Computed values

formula & space group & theory & bulk modulus [GPa] \\
\hline
Ti2TaIn & P4/mmm & r2SCAN & 126 \\
Al2InN4Sc & R3m & GAM & 194 \\